r²SCAN run on zinc blende AlAs, Hf_{Al}, charge +1 finished: distance between Hf and its 4 nearest As neighbours = 2.57 Å, Hf–As bond-stretching stiffness for each of the 4 As atoms closest to Hf = 8.7 eV/Å²
HSE run on cubic BAs (F-43m, no. 216), Hf_{B}, charge +1, Hf relaxed off the site (remark: from a small supercell, whose images affect the defect strongly) finished: interatomic distance from Hf to each of its 3 nearest As among the neighbours of Hf and of its original site = 2.40 Å, Hf–As stretching force constant for the 3 nearest As atoms among the neighbors of Hf and of its initial site = 17.0 eV/Å², interatomic distance from Hf to each of its 3 nearest B among the neighbours of Hf and of its original site = 2.64 Å, Hf–B stretching force constant for the 3 nearest B atoms among the neighbors of Hf and of its initial site = 1.8 eV/Å², Hf–As distance (4th nearest As among the neighbors of Hf and of its original site) = 2.89 Å, k_stretch(Hf–As) for the 4th closest As to Hf among those adjacent to it or to its initial site = 2.3 eV/Å²